Task: estimate the r2SCAN meta-GGA result for an interstitial He atom (He_i) in CoSi (#198) (most stable site, He next to 2 Co and 1 Si).
Answer: shortest He-Co distance 1.64 Å, shortest He-Si distance 1.90 Å and distance of He from the nearest ideal Si site 1.37 Å